Calculated properties

LaYMo₂B₂N₂ (space group P4mm, no. 99) by PBEsol => ρ(300 K) 15.2 μΩ·cm
YCuZn (space group C2/m) by MACE-MPA-0 (machine-learned potential) (remark: without LO-TO splitting) => highest optical phonon frequency at Γ 177 1/cm
CrAl (space group Cmcm) by PET-OMat-S (machine-learned potential) => volume 13.6 Å3/atom
Cu2InScO4 (space group P2/m), on the lattice of Cu2InAlO4 by LDA+U => calculated min. direct gap 2.295 eV
ordered Mg₀.₅Zn₀.₅RhN (space group P4/mmm, no. 123) by WC => formation energy per atom -0.26 eV per atom
MgPt4ZnSb (space group P4/mmm) by PET-OMat-S (machine-learned potential) => Voigt–Reuss–Hill shear modulus 51.42 GPa, E_VRH 137.9 GPa, elastic stiffness c11 191.1 GPa, elastic stiffness c12 134.9 GPa, elastic stiffness c13 112.8 GPa, elastic stiffness c33 195.7 GPa
HgBe₃STe₃ (space group Amm2, no. 38) by r2SCAN+rVV10 => calculated min. direct gap 1.056 eV
ordered Pd₃In₁.₅Ga₀.₅Hf (space group Cmmm, no. 65) by PBEsol => polycrystalline P-wave velocity 4.136 km/s, S-wave velocity of the polycrystalline material 1.846 km/s, Debye temperature from elastic wave velocities 241.3 K
vanadium tetraphosphide (space group C2/m, no. 12) by PET-OMat-S (machine-learned potential) => volume 15.8 Å3/atom
Cr3Al (space group Fm-3m) by HSE06 (remark: doubtful) => calculated band gap 0.00 eV
Mg₆SnS₈ (space group Fm-3m, no. 225) by r2SCAN => volume 19.0 Å3/atom
CaIn₂P₂ (space group R-3m, no. 166) by HSE06 => calculated min. direct gap 1.183 eV
LiHBrI (space group Pm, no. 6) by PBEsol (remark: doubtful) => directionally averaged hole effective mass (harmonic mean) 0.677 m_0
ordered Cd₀.₇₅Zn₀.₂₅S₀.₂₅Te₀.₇₅ (space group R3m, no. 160), (11-20) plane strained biaxially by -1.5% by HSE06 => lowest ω_opt(Γ) (< 0 if imaginary) 25.51 1/cm
stannite Cu₂CdGeTe₄, -0.8% [001] uniaxial strain by r2SCAN => cell length a 6.201 angstrom, c-axis lattice parameter 11.90 angstrom, density ρ 5.970 g/cm^3, ⟨d_NN⟩ 2.612 angstrom, shortest center-to-vertex distance in the Cu coordination polyhedron 2.570 angstrom, longest Cu–neighbour distance in the first coordination sphere 2.570 angstrom; vs experimental value: unstrained Cu2CdGeTe4 (tetragonal, I-42m): a = 6.127 Å (X-ray diffraction), density = 6.05 g/cm³
Bi₂ScAlO₆ (space group R3, no. 146), (0001) plane strained biaxially by +0.75% by PBEsol => volume 12.4 Å3/atom
ScPb2NbO6 (space group Amm2) by r2SCAN => S-wave velocity of the polycrystalline material 2.562 km/s, Debye temperature from elastic wave velocities 353.3 K
InSiTe₂S (space group C2, no. 5), at 0.5 GPa by r2SCAN+D3(BJ)-ATM => volume 28.0 Å3/atom
MgCd3S3Se (space group P3m1), +1.2% biaxial strain in the (0001) plane by SCAN0 => calculated min. direct gap 2.930 eV
AlB₃Sb₄ (space group Cm, no. 8) by rSCAN (remark: doubtful: it includes the strain energy of another functional's geometry) => formation energy per atom 0.32 eV per atom
ordered Mg₀.₅Zn₀.₅O (space group Pmn2₁, no. 31) by MACE-MPA-0 (machine-learned potential) => volume 12.8 Å3/atom
LaIr5Al2 (space group I4/mmm) by HSE06 => volume 15.4 Å3/atom
aluminum monotelluride (space group R-3m, no. 166), (0001) plane strained biaxially by -1.5% by HSE06+D3(BJ) => calculated min. direct gap 2.656 eV
VPt₄ (space group I4/m, no. 87) by HSEsol => DOS within ~0.2 eV of E_F 0.793 states/eV per atom